First-principles data

Q: What does r2SCAN give for CaPd6Sb4 (space group P-6m2)?
A: The reflectance at 450 nm is 35 %, the reflectance at 550 nm is 50 %, the reflectance at 633 nm is 56 % and the reflectance at 650 nm is 58 %.

Task: estimate the HSE06 result for RuOF2 (space group Pca2_1).
Answer: computed band gap 2.19 eV

Task: estimate the r2SCAN+U result for LuFe2O4 (space group Pm).
Answer: average Bader volume of Lu 11.6 Å^3, average Bader volume of Fe 8.5 Å^3 and average Bader volume of O 12.4 Å^3

Q: What does r2SCAN give for TiZn2Sn (space group P4/mmm)?
A: The Ti 3d projected DOS at the Fermi level (states/eV per Ti atom) is 0.86, the Zn 3d projected DOS at the Fermi level (states/eV per Zn atom) is 0.008, the Sn 5s projected DOS at the Fermi level (states/eV per Sn atom) is 0.003 and the Sn 5p projected DOS at the Fermi level (states/eV per Sn atom) is 0.13.

Q: What does r2SCAN+rVV10 shifted to the HSE06 gap give for C7H7Ag2BrO8S (space group P-1)?
A: The long-wavelength refractive index is 1.82, the ε_∞ is 3.30, the real refractive index (589 nm) is 1.86, the Δn (long-wavelength limit) is 0.311, the 589 nm birefringence is 0.350 and the Abbe no. is 22.

Q: What does r2SCAN give for Ca2TiO(PO4)2 (space group Cc)?
A: The V_zz(Ti) is -8.40 ×10²¹ V/m², the quadrupole asymmetry parameter for titanium is 0.34, the absolute value of eQV_zz/h at the titanium nucleus is 50.2 MHz and the maximum titanium nuclear quadrupole resonance (NQR) frequency is 10.6 MHz.

Task: estimate the r2SCAN+U+rVV10 result for KYVCl6 (space group P-31c).
Answer: magnetic moment on the vanadium atom 2.50 μB

Q: What does r2SCAN give for CrAu8 (space group I4/mmm)?
A: The average interband ε₂ between 800 and 2500 nm is 46.